DFT results

Co4Nb3V [I4/mmm]
functional: RPA@r2SCAN
excess enthalpy over a mechanical mixture of P4/mmm CoV and P4/mmm CoNb: 19.51 meV/atom

B1 CdSe, under biaxial strain of +1% in the (001) plane
functional: AM05
electronic density of states near the Fermi level (within about 0.2 eV): 0.304 states/eV per atom
average Fermi velocity: 4.075 10⁵ m/s